With HISS, we obtain for C6Cl2N2S4 (space group P21/c) (at 4 GPa) a computed smallest direct gap of 1.425 eV.